Calculated properties

* Sb4SeTe5 [C2/m], (010) surface, 8.5 Å film: WC ionization potential 4.77 eV
* ordered Sc$_{0.6}$Ga$_{0.4}$N [I4/mmm], (110)-oriented surface, thickness t = 4.4 Å: PBEsol ionization potential 3.87 eV
* B$_4$N$_3$P [P3m1], (11-20)-oriented surface, thickness t = 4.0 Å: r²SCAN ionization potential 5.22 eV
* Ge$_2$SiC$_3$ [Cm], (010)-oriented surface, thickness t = 9.6 Å: LDA ionization potential 4.72 eV
* Al$_3$Ga$_2$P$_2$As$_3$ [Cm], (010)-oriented surface, thickness t = 5.9 Å: HSE06@PBE ionization potential 5.79 eV
* ordered HgSe$_{0.5}$Te$_{0.5}$ [Pmc2$_1$], (110)-oriented surface, thickness t = 11.6 Å: PBE+D3(BJ) ionization potential 5.09 eV
* SnGe [R-3m], (0001) surface, 7.1 Å film, hydrogen-capped: LDA ionization potential 4.70 eV
* InLuAsCl, 2D form: PBEsol (remark: doubtful) ionization potential 4.89 eV
* CuPt-ordered Ga$_{0.5}$Al$_{0.5}$As [R3m], (11-20)-oriented surface, thickness t = 8.0 Å: MS2 ionization potential 5.42 eV
* SnGeSi [Cm], (010)-oriented surface, hydrogen-terminated film, 6.3 Å thick: HSEsol ionization potential 5.20 eV
* B$_2$NP [P3m1], (11-20)-oriented surface, thickness t = 7.2 Å: HSE06@PBE ionization potential 5.23 eV
* Sb$_4$SSe$_2$Te$_3$, 2D form: LDA (remark: doubtful) ionization potential 5.08 eV